Simulation summary

hydrogen-terminated silicon (111) with one Si-H bond per top-layer atom, etch step (*Si)SiH3 + HF(g) + H2O(g) → *SiH + H2O(g) + SiH3F(g) (HF breaking the last Si-Si back bond, with H2O as the proton's relay), A_cell = 1.15 nm²; HSE06-D3(BJ)//r2SCAN+rVV10 (remark: its k-points omit Γ, so the gap may be too wide); lowest unoccupied level of the slab (after the step, with any gaseous product gone, relative to vacuum) -3.42 eV
amorphous SiO2 with 4.1 OH per nm², etch step (*O)SiF3 + CH2F2(g) → *OCH2F + SiF4(g) (CH2F2 breaking the last Si-O back bond; once the site has reacted with 2 HF), at the Si that starts bonded to F at 1.56, F at 1.57, F at 1.57 and O at 1.60 Å, whose 1.60 Å bond breaks, 1.45 nm² cell; HSE06-D3(BJ)//r2SCAN+rVV10 (remark: one patch of a glass that a learned potential made; one site of one small amorphous model; the surface is metastable, as it has a lower form); lowest unoccupied level of the slab (after the step, with any gaseous product gone, relative to vacuum) -1.42 eV